{"compound": "HfZrSi2", "space_group": "P21/m", "system": "(010) surface, 3.8 Å film", "method": "GGA-PBE", "surface energy [J/m²]": 1.89}
{"compound": "(0001) Ni2In3 surface", "space_group": "P-3m1", "system": "5.4 Å thick film", "method": "r2SCAN+SOC", "remark": "doubtful: it includes the strain energy of another functional's geometry", "surface energy [J/m²]": 1.13}
{"compound": "(111) NaTl-type LiZn surface", "system": "14.2 Å thick film", "method": "GGA-PBE", "surface energy [J/m²]": 0.69}
{"compound": "(0001) hcp Cu surface", "space_group": "P63/mmc", "system": "8.2 Å thick film", "method": "r²SCAN", "remark": "doubtful: it includes the strain energy of another functional's geometry", "surface energy [J/m²]": 1.52, "lab value": "Cu (Fm-3m): mean surface energy 1.73 J/m²"}
{"compound": "Ga3SbAs2", "space_group": "P3m1", "system": "(11-20) surface, 6.3 Å film", "method": "PET-OMat-S+D3(BJ) (machine-learned potential)", "surface energy [J/m²]": 0.73}
{"compound": "(11-20) TaNbN surface", "space_group": "P3m1", "system": "7.7 Å thick film", "method": "GGA-PBEsol", "surface energy [J/m²]": 2.99}
{"compound": "Ga3Al2As5", "space_group": "Imm2", "system": "(100) surface, 6.1 Å film", "method": "SCAN", "remark": "doubtful: it includes the strain energy of another functional's geometry", "surface energy [J/m²]": 0.83}
{"compound": "(110) TiW6 surface", "space_group": "C2/m", "system": "8.6 Å thick film", "method": "EAM (force field)", "surface energy [J/m²]": 2.66}
{"compound": "(0001) 4H hexagonal Ag surface", "system": "4.7 Å thick film", "method": "r²SCAN", "surface energy [J/m²]": 0.89, "lab value": "Ag (Fm-3m): mean surface energy 1.14 J/m²"}
{"compound": "(010) cementite-type Pd3P surface", "system": "7.4 Å thick film", "method": "LDA", "remark": "doubtful: it includes the strain energy of another functional's geometry", "surface energy [J/m²]": 1.81}
{"compound": "(001) B1 InN surface", "system": "9.3 Å thick film", "method": "GGA-PBEsol", "surface energy [J/m²]": 0.93}
{"compound": "RuO2", "space_group": "P42/mnm", "system": "(001) surface, 6.2 Å film", "method": "PET-OMat-S (machine-learned potential)", "surface energy [J/m²]": 1.70}
{"compound": "(110) SiCO4 surface", "space_group": "C2221", "system": "9.0 Å thick film", "method": "PBE+D3", "remark": "doubtful: it includes the strain energy of another functional's geometry", "surface energy [J/m²]": -0.01}
{"compound": "(100) tetragonal LaVO4 surface", "space_group": "I41/amd", "system": "7.5 Å thick film", "method": "PET-MAD-S 1.6+D3(BJ) (machine-learned potential)", "surface energy [J/m²]": 0.66}
{"compound": "CrSb2", "space_group": "Pnnm", "system": "(010) surface, 13.5 Å film", "method": "LDA", "remark": "doubtful: it includes the strain energy of another functional's geometry", "surface energy [J/m²]": 1.22}
{"compound": "rock-salt TiC", "space_group": "Fm-3m", "system": "(001) surface, 8.6 Å film", "method": "GGA-PBE", "surface energy [J/m²]": 1.66, "lab value": "TiC (Fm-3m): mean surface energy 1.19 J/m² (face)"}
{"compound": "(11-20) MoRu surface", "space_group": "P-6m2", "system": "5.5 Å thick film", "method": "PET-OMat-S (machine-learned potential)", "surface energy [J/m²]": 2.55}
{"compound": "(010) In2AlAs3 surface", "space_group": "Cc", "system": "6.4 Å thick film", "method": "GGA-PBEsol", "remark": "doubtful: it includes the strain energy of another functional's geometry", "surface energy [J/m²]": 0.72}
{"compound": "Zr4PtZn", "space_group": "C2/m", "system": "(100) surface, 5.4 Å film", "method": "GGA-PBE", "remark": "doubtful: it includes the strain energy of another functional's geometry", "surface energy [J/m²]": 2.22}
{"compound": "(110) half-Heusler ScNiSb surface", "system": "14.9 Å thick film", "method": "LDA", "remark": "doubtful: it includes the strain energy of another functional's geometry", "surface energy [J/m²]": 1.82}
{"compound": "(11-20) TiTaC2 surface", "space_group": "R-3m", "system": "6.2 Å thick film", "method": "GGA-PBEsol", "surface energy [J/m²]": 3.84}
{"compound": "ZrO2", "space_group": "P42/nmc", "system": "(100) surface, 7.2 Å film", "method": "GGA-PBEsol", "surface energy [J/m²]": 1.11, "lab value": "ZrO2 (tetragonal, P42/nmc): mean surface energy 0.9 J/m² (powder, nanostructure, surface enthalpy, nanocrystalline, area from XRD crystallite size, oxide melt solution calorimetry)"}
{"compound": "(10-10) GaVC2 surface", "space_group": "P63mc", "system": "5.7 Å thick film", "method": "GGA-PBE", "surface energy [J/m²]": 1.22}
{"compound": "(11-20) ordered Sc0.5Al0.5N surface", "space_group": "P3m1", "system": "10.0 Å thick film", "method": "PET-OMAD-S (machine-learned potential)", "surface energy [J/m²]": 1.49}